Q: What does r²SCAN molecular dynamics give for the recoil ejection of SiF from the surface of F-modified (100) Si (2×1 reconstruction, starting termination of one H per dimer atom, 5.1 F-for-H substitutions per nm²) (kick along the outward normal to the group SiF as a whole, which has 3 Si-Si bonds to the surface and whose Si lies 1.52 Å below the highest atom, 1.18 nm² cell at 0 K, one trajectory after a recoil of 8.61 eV)?
A: The Δz(SiF, t = 100.3 fs) is 3.51 Å and the Δz(SiF, t = 125.8 fs) is 4.01 Å.